First-principles data

According to HSE06, a missing nitrogen atom with 2 added hydrogen atoms near the Al0.25Ga0.75N(0001)/Al2O3 interface (d = 1.5 Å into Al0.25Ga0.75N, interface 1: Ga-polar Al0.25Ga0.75N(0001)/Al2O3) (remark: one site in one model; the defect moves or rebonds away from this site; includes a wider rearrangement of the stack; a lower state of another sort isn't counted; an unsure charge correction; its depth differs with its charge; not checked against measurements) has a binding energy (positive if bound) relative to 2 separate atoms of interstitial H 5.0 Å into the Al0.25Ga0.75N (Fermi level at mid-gap of Al0.25Ga0.75N) of 1.51 eV.